Computed values

We ran r2SCAN+U on triclinic Rb6Fe6SnSi17O48 (#1) and found that its calculated density is 3.08 g/cm^3.
We ran r2SCAN on InVO4 (Cmcm) and found that its self-trapped hole (STH) binding energy is 0.34 eV and its separation between the STH level and the top of the valence band is 1.20 eV.